Calculated properties

* CaIn4SnSe8 (space group No. 160): r2SCAN+rVV10 interband ε2 at 3 eV 5.0, interband ε2 at 5 eV 11
* ZnInF3 (space group Cmcm): r2SCAN+rVV10 In NQCC (absolute value) 238 MHz, highest NQR transition frequency for In 39.7 MHz
* La4BiAsTe2 (space group No. 10): r2SCAN+rVV10 hyperbolic bandwidth 0.00 eV, interband ε2 averaged over 800–2500 nm 3.8
* Ca3Pd3Zn (space group Cmcm): r2SCAN elastic constant C11 99.2 GPa, elastic constant C12 46.7 GPa, elastic constant C13 48.5 GPa, elastic constant C22 85.6 GPa, elastic constant C23 48.8 GPa, elastic constant C33 89.4 GPa
* BaCaZrSnO6 (space group No. 216): r2SCAN average Ba Bader charge 1.58 e, average Ca Bader charge 1.67 e, average Zr Bader charge 2.65 e, average Sn Bader charge 2.59 e, average O Bader charge -1.42 e
* AgAl6 (space group P-1): r2SCAN electron occupation of the 4d subshell per silver atom 9.7, normalized first moment of the occupied Ag 4d projected density of states about EF -6.06 eV, electron occupation of the 3p subshell per aluminum atom 2.1, normalized first moment of the occupied Al 3p projected density of states about EF -4.49 eV
* Ca4CmO(BO3)3 (space group No. 8): r2SCAN E(VB) − E(VB−1) in the spin channel of the valence-band maximum 0.10 eV
* ScHfIrAu (space group No. 99): r2SCAN unscreened free-carrier plasma energy ħω_p 4.77 eV, lowest principal unscreened plasma frequency 3.96 eV, lowest bulk plasmon energy 12.80 eV, quasi-static Q_LSPR (−ε1/ε2) at 633 nm 0.52, solar absorptance at zero transmittance 41 %, VLT (10 nm film) 45 %